r2SCAN meta-GGA predicts that the (011) facet of KCa2Si3O8(OH) (space group P-1) has a surface energy γ of 0.8 J/m². r2SCAN+rVV10 predicts that the (010) MgZn2S3 surface (space group Cc) has a surface energy γ of 0.7 J/m². r2SCAN meta-GGA predicts that the (110) W7Mo24Cr surface (space group Fm-3m) (spin polarization neglected) has a surface energy γ of 3.1 J/m². r2SCAN meta-GGA predicts that the (100) Ca7LaF16 surface (space group Fm-3m) has a surface energy γ of 0.6 J/m². r2SCAN meta-GGA gives the (211) Ca8ZrTi7O24 surface (space group I4/m) a surface energy γ of 1.2 J/m². r2SCAN meta-GGA gives the (001) Nb5CuB2 surface (space group I4/mcm) a surface energy γ of 2.3 J/m². r2SCAN meta-GGA gives the (010) Ca2Pd2Sb surface (space group Fdd2) a surface energy γ of 0.8 J/m². r2SCAN meta-GGA gives the (100) Pb4TiO10 surface (space group P-1) a surface energy γ of 0.9 J/m². r2SCAN meta-GGA gives the (20-1) surface of Fe4Co5Ge (space group C2/m) a surface energy γ of 2.5 J/m². r2SCAN meta-GGA predicts that the (210) La32AsN31 surface (space group Pm-3m) has a surface energy γ of 0.8 J/m². r2SCAN meta-GGA predicts that the (20-21) Ti2Ge surface (space group P-62m) has a surface energy γ of 2.1 J/m². r2SCAN meta-GGA predicts that the (001) Ba3Zn3Ga2 surface (space group Cmcm) has a surface energy γ of 0.5 J/m².